DFT results

The band of the O-H stretch of weakly hydrogen-bonded OH bonded to Si (the higher in wavenumber of 2 such; 4 modes per cell) at the reacting site after the step O-MoOCl3* + H2O → O-MoOCl2(OH)* + HCl (earlier: MoOCl4 binds at O-H and loses Cl as HCl) on Q³ α-cristobalite SiO2(101) surface (4.9 SiOH nm⁻²) (A_cell = 1.6 nm²) was studied in DFT-PBEsol (remark: the product may have lower forms), where its mean length of the stretching bonds equals 0.982 Å.